Calculated properties

HSE06 on r2SCAN geometries gives a Ga atom (neighbours O at 1.80, 1.83, 1.89 and 1.91 Å; nearest metal Zn at 3.04 Å; 2.96 Å from the defect) at interstitial H (charge 0; as H on metal; nearest metals In at 1.8 Å, Ga at 3.0 Å, Ga at 3.6 Å, Zn at 3.6 Å and Zn at 4.3 Å) in amorphous InGaZnO4 of low density (4.75 g/cm³) (remark: a learned potential made the glass; the structure isn't a minimum in HSE06; this method's Ga and In couplings were 30 to 70% too small in two measured radicals; the isotropic part lacks core polarization; this form is never the stable one in HSE06) a Fermi contact term of the ⁶⁹Ga nucleus of -34.5 MHz, a smallest-magnitude ⁶⁹Ga A-tensor principal value of -32.8 MHz, an intermediate-magnitude principal value of the ⁶⁹Ga hyperfine tensor of -35.1 MHz and a largest-magnitude principal value of the ⁶⁹Ga hyperfine tensor of -35.7 MHz.